1. a-SiO2 (4.1 OH/nm²), reaction O-[C6H15Si]* + Hf(NMe2)4 → O-Hf(NMe2)3* + [C6H15Si]NMe2 (Hf(NMe2)4 = tetrakis(dimethylamido)hafnium) at a full inhibitor layer of butyl(dimethylamino)dimethylsilane (bound by SiMe2(nBu)(NMe2) + H* → SiC6H15* + C2H7N; 2.1 per nm²), less one molecule per cell,, 1.45 nm² surface unit cell: optB88-vdW//r2SCAN+rVV10 (remark: not checked against measurements; an unconfirmed saddle; one patch of a glass that a learned potential made; the slab has a lower form) ΔE‡ relative to the separated reactants 0.68 eV, activation barrier from the adsorbed state 2.12 eV
2. GaN(0001) with 0.75 ML OH + 0.25 ML H2O on the surface Ga atoms, (dimethylamino)trimethylsilane adsorbed, 1.05 nm² surface unit cell: transition-state theory on ωB97M-V//r2SCAN+rVV10 (remark: not checked against measurements; the polar slab has an unscreened field; the slab has a lower form) Arrhenius activation energy E_a,des for desorption of the intact molecule, T = 250 °C 0.55 eV, log10 of the rate constant for non-dissociative desorption in s⁻¹ at 150 °C 11.3, log10 of the rate constant for non-dissociative desorption in s⁻¹ at 250 °C 12.5
3. gaseous SF4Cl, name: chlorotetrafluorosulfur: ωB97X-D3(BJ) minimum S–F distance between central atom and ligand 1.547 angstrom, maximum centre-to-ligand S–F distance 1.618 angstrom, distance between S and Cl 2.157 angstrom, smallest angle between S–Cl and S–F bonds at the same S atom 91 deg, max. bond angle Cl-S-F 171 deg, minimum bond angle θ(F–S–F) 89 deg
4. hydroxylated m-HfO2(-111) with terminal and bridging OH coverages of 2.3 and 2.3 nm⁻², C atom (in C7H9Ru; bonded to 2 H and 2 C) of the adsorbed product of the step O-H* + Ru(EtCp)(dmpd) → O-Ru(EtCp)* + Hdmpd (dmpd = 2,4-dimethylpentadienyl), adsorbate coverage of 0.76 per nm²: PBEsol ΔSCF on r2SCAN+rVV10 geometries (remark: not checked against measurements; the product may have lower forms) core-level C 1s binding-energy shift (relative to C bonded to 2 H and 2 C in gaseous Ru(EtCp)(dmpd)) -0.27 eV